First-principles data

formula & space group & system & experiment & method & remark & result \\
\hline
C$_7$H$_6$N$_4$Te$_3$ & P-1, #2 & - & - & HSE06+D3 & - & density 2.903 g/cm³; mean distance to the nearest neighbour 1.361 Å; lattice constant a 8.370 Å; lattice constant b 8.361 Å; lattice constant c 9.365 Å; mean distance from the Te site to its first shell of neighbours 2.410 Å \\
RbYIn2Br6 & R3 & -1.6% biaxial strain in the (10-10) plane & - & SevenNet-l3i5 (machine-learned potential) & - & volume 42.5 Å³ per atom \\
yttrium scandium indium nitride (Y$_6$ScInN$_8$) & P2/m, #10 & +1.6% uniaxial strain along [100] & - & TM & - & calculated smallest direct gap 0.528 eV \\
barium aluminum hafnium oxide (BaAl$_2$HfO$_6$) & R32, #155 & - & - & LDA & - & calculated band gap 3.21 eV \\
Pb$_3$Mg$_2$Se$_2$Te$_3$ & R3m, #160 & - & - & PET-OMat-S (machine-learned potential) & without LO-TO splitting & highest zone-center phonon frequency 236 cm⁻¹ \\
Hf3TiSe5Te3 & P3m1 & +2.4% uniaxial strain along [1-100] & - & HSE06+D3(BJ) & - & calculated band gap 0.00 eV \\
scandium oxide (Sc$_2$O$_3$) & R-3, #148 & - & Sc2O3 (Ia-3): formation enthalpy = -1908.7 kJ/mol (298 K) & LDA & - & formation energy -3.86 eV per atom \\
silver manganese vanadium sulfide (Ag$_3$Mn$_3$VS$_8$) & R-3m, #166 & +1.5% biaxial strain in the (0001) plane, other dimensions held & - & GGA-PBEsol & - & net magnetic moment 0.82 μB per atom \\
C$_5$H$_6$N$_2$O$_5$ & P-1, #2 & - & - & HSE06+D3 & - & calculated smallest direct gap 3.838 eV; hole mass (harmonic mean over directions) 2.144 m_e \\
potassium lithium arsenide (K$_2$LiAs) & Cmcm, #63 & - & - & PET-MAD-S 1.6 (machine-learned potential) & - & shear modulus (Hill average) 8.80 GPa; Young's modulus (Hill average) 22.77 GPa; Poisson's ratio (Hill average) 0.293; longitudinal speed of sound in a polycrystal 3.704 km/s; transverse speed of sound in a polycrystal 2.003 km/s; elastic Debye temperature 213.5 K \\
titanium antimonide (Ti$_2$Sb) & Pnma, #62 & - & - & r²SCAN & - & volume 18.8 Å³ per atom \\
CoAg5Al & I4mm & - & - & PET-OMat-S (machine-learned potential) & - & elastic constant C44 43.57 GPa; Poisson's ratio (Hill average) 0.368; longitudinal speed of sound in a polycrystal 3.863 km/s; transverse speed of sound in a polycrystal 1.765 km/s; elastic Debye temperature 232.7 K \\
Fe5Ge & P-3m1 & +0.5% biaxial strain in the (11-20) plane & - & GGA-PBEsol & - & density of states within about 0.2 eV of the Fermi level 0.831 states/eV per atom; spin polarisation near the Fermi level -21.11 %; largest spin moment on one atom 2.374 μB; energy relative to the unstrained cell 0.694 meV/atom; mean in-plane stress, positive in tension 1.847 GPa \\
C5H7N11O6 & P-1 & at 1 GPa & - & r2SCAN+D3(BJ) & doubtful & mean electron effective mass 4.82 electron masses \\
Ca$_2$MgAg$_4$Ga$_3$ intermetallic & P-4m2, #115 & - & - & GGA-PBEsol & - & bulk modulus 59 GPa \\
PdCoCu$_4$ intermetallic & Pmmm, #47 & - & - & EAM (force field) & - & lowest optical phonon at the zone centre (negative if imaginary) 63.71 cm⁻¹ \\
VTaCTe$_2$ & P3m1, #156 & on the lattice of VTaCSe2 & - & HSE06+D3(BJ) & - & calculated band gap 0.00 eV \\
TaMnNi$_5$Rh intermetallic & Pmmm, #47 & +1.6% uniaxial strain along [010] & - & GGA-PBEsol & - & density of states within about 0.2 eV of the Fermi level 0.749 states/eV per atom; spin polarisation near the Fermi level 8.92 %; largest spin moment on one atom 3.318 μB; energy relative to the unstrained cell 2.391 meV/atom; uniaxial stress, positive in tension 4.136 GPa \\
barium gold gallium germanide (Ba$_2$Au$_4$GaGe$_3$) & P-4m2, #115 & - & - & MACE-MPA-0 (machine-learned potential) & without LO-TO splitting & highest zone-center phonon frequency 154 cm⁻¹ \\
cobalt phosphide (Co$_2$P) & Fm-3m, #225 & - & - & LDA & - & bulk modulus 261 GPa \\
Al$_2$SeS & P2/m, #10 & - & - & PET-MAD-S 1.6 (machine-learned potential) & - & lowest optical phonon at the zone centre (negative if imaginary) 62.78 cm⁻¹ \\
MoSiO$_2$ & P3m1, #156 & at 1 GPa & - & r²SCAN & - & calculated band gap 0.00 eV \\
beta-Mn$_2$V$_2$O$_7$ & C2/m, #12 & -2.4% biaxial strain in the (001) plane & - & GGA-PBEsol & doubtful: it relaxed to a cell whose proportions differ from the given one's by over 8% & net magnetic moment 0.91 μB per atom \\
lanthanum platinum germanide (LaPtGe) & P6$_3$/mmc, #194 & on the lattice of LaCuGe & - & TM & - & density of states within about 0.2 eV of the Fermi level 0.953 states/eV per atom \\